DFT results

According to GGA-PBEsol, the calcium magnesium molybdenum oxide Ca₂MgMoO₆ in #225 has a compression modulus of 149 GPa. At the SevenNet-0+D3(BJ) (machine-learned potential) level, HfP2O6Cl2 in P-3m1 shows a compression modulus of 37 GPa. According to MACE-MPA-0 (machine-learned potential), the barium hafnium zirconium oxide Ba₆Hf₃ZrO₁₄ in #38 has a compression modulus of 125 GPa. According to GGA-PBEsol, the magnesium zinc scandium selenide MgZnSc₄Se₈ in #216 has a compression modulus of 65 GPa. At the SevenNet-0 (machine-learned potential) level, La₅YAg₄ intermetallic in #123 shows a compression modulus of 44 GPa. At the GGA-PBEsol level, Zr₂V₃Ir intermetallic in #166 shows a compression modulus of 191 GPa. At the SevenNet-0 (machine-learned potential) level, AgCuGa₂TeSe₃ in #1 shows a compression modulus of 49 GPa. According to GGA-PBEsol, MnCo3Pt7Ni5 in Imm2 has a compression modulus of 236 GPa. At the MACE-MPA-0 (machine-learned potential) level, the tungsten iron silicide W₂Fe₃Si in #194 shows a compression modulus of 343 GPa. At the GGA-PBEsol level, Ta₄Pt₄SiGe₃ in #8 shows a compression modulus of 206 GPa. At the PET-MAD-S 1.6 (machine-learned potential) level, AgSnSiAs₃ in #1 shows a compression modulus of 59 GPa. At the GGA-PBEsol level, TaIr2Cu in I4/mmm shows a compression modulus of 291 GPa. At the PET-OMat-S (machine-learned potential) level, Ir₆Fe₃Ni₅ intermetallic in #38 shows a compression modulus of 213 GPa. At the PET-OMAD-S (machine-learned potential) level, Na₂CdSiSe₄ in #121 shows a compression modulus of 30 GPa. At the GGA-PBEsol level, HfTa₃C₂As₂ in #156 shows a compression modulus of 224 GPa. At the vdW-DF-cx level, YNi₂SiP in #107 shows a compression modulus of 156 GPa. At the SevenNet-l3i5 (machine-learned potential) level, Co₂PtPd intermetallic in #123 shows a compression modulus of 189 GPa. At the PET-OMat-S (machine-learned potential) level, the titanium vanadium silicide Ti₂VSi₃ in #38 shows a compression modulus of 145 GPa. According to GGA-PBEsol, SrMgPd4Sn2 in R-3m has a compression modulus of 79 GPa. At the GGA-PBEsol level, CuAl₈ intermetallic in #139 shows a compression modulus of 91 GPa. According to HSE, Ga3AlP2As2 in Fmm2 has a compression modulus of 82 GPa. According to GGA-PBEsol, Nb₄WC₂N₃ in #156 has a compression modulus of 326 GPa. At the PET-OMat-S (machine-learned potential) level, Ag₁₂In₃Au intermetallic in #229 shows a compression modulus of 83 GPa. According to GGA-PBEsol, W2Fe3P in P63/mmc has a compression modulus of 292 GPa.